Calculated properties

Within r²SCAN+U, with HSE06's ε∞, Li2FeSiO4 (Pmn21) is found to have a static dielectric constant ε_0 of 7. Within DFT-r2SCAN, Ba2LuBiO6 (R-3) is found to have a static dielectric constant ε_0 of 24. RbAgO (I4/mmm) was studied in DFT-r2SCAN, where its static dielectric constant ε_0 equals 6. CdZn2Te3 (Imm2) was studied in HSEsol, where its static dielectric constant ε_0 equals 10. Within DFT-r2SCAN, AgTeO3 (P2_1/m) is found to have a static dielectric constant ε_0 of 25. BaY2ZnO5 (I4/mcm) was studied in DFT-r2SCAN, where its static dielectric constant ε_0 equals 24. In experiments on BaY2ZnO5 (Pnma), the static permittivity is 15.4 (ceramic, microwave frequency). Within r²SCAN+rVV10, Cd5OS4 (I-4m2) is found to have a static dielectric constant ε_0 of 10. In4SnSe4 (Pa-3) was studied in r²SCAN+rVV10, where its static dielectric constant ε_0 equals 13.